Task: estimate the r²SCAN+rVV10 with HSE06 band edges result for CaF2(111) [Fm-3m] grown on InSe(0001) [R3m].
Answer: barrier height for holes going from CaF2 to InSe -3.58 eV and barrier height for electrons going from InSe to CaF2 4.79 eV